{"compound": "C_i at the Al3Sc(111)/Ru(0001) CSL interface", "system": "0.87 nm² of interface per solute atom, supercell with 3:13 surface cells, rotation angle 16.1°, in-plane strains in Ru of 2.7% and 2.7%", "method": "r²SCAN", "remark": "not checked against measurements; an idealized interface, with no sites tried inside the Ru", "segregation energy at the most stable site, relative to an interstitial site in bulk Al3Sc (negative = favourable) [eV]": -0.53}
{"compound": "F interstitial at the Σ5 (210)/[001] symmetric tilt GB in Cu3Au-type Al3Sc", "system": "1.12 nm² per solute atom", "method": "RPBE", "remark": "not checked against measurements", "segregation energy at the most stable site, relative to an interstitial site in bulk Al3Sc (negative = favourable) [eV]": -1.07}
{"compound": "interstitial O at the Al3Sc(111)/N-terminated TiN(111) coincidence interface", "system": "0.87 nm² of interface per solute atom, surface cell ratio 1:4, relative rotation 0°, residual TiN strain -3.4% / -3.4%", "method": "PBEsol", "remark": "not checked against measurements; an idealized interface, with no sites tried inside the TiN", "segregation energy at the most stable site, relative to an interstitial site in bulk Al3Sc (negative = favourable) [eV]": -0.92}
{"compound": "interstitial N at the coincidence interface of Al3Sc(111) with Si-terminated 3C-SiC(111)", "system": "1.16 nm² of interface per solute atom, surface cell ratio 4:13, relative rotation 13.9°, residual SiC strain 4.1% / 4.1%", "method": "RPBE", "remark": "not checked against measurements; an idealized interface, with no sites tried inside the SiC", "segregation energy at the most stable site, relative to an interstitial site in bulk Al3Sc (negative = favourable) [eV]": -1.62}
{"compound": "interstitial C at the coincidence interface of Al3Sc(111) with two sheets of graphene", "system": "one solute atom per 0.87 nm², matched at 3:16 surface cells, rotated by 30°, graphene strained by 1.8% and 1.8%", "method": "rev-vdW-DF2", "remark": "not checked against measurements; an idealized interface, with no sites tried inside the graphene", "segregation energy at the most stable site, relative to an interstitial site in bulk Al3Sc (negative = favourable) [eV]": -0.61}
{"compound": "interstitial F at the Al3Sc(111)/Ta-terminated WC-type TaN(0001) interface", "system": "0.87 nm² of interface per solute atom, surface cell ratio 1:4, relative rotation 0°, residual TaN strain -1.6% / -1.6%", "method": "PBEsol", "remark": "not checked against measurements; an idealized interface, with no sites tried inside the TaN", "segregation energy at the most stable site, relative to an interstitial site in bulk Al3Sc (negative = favourable) [eV]": -0.24}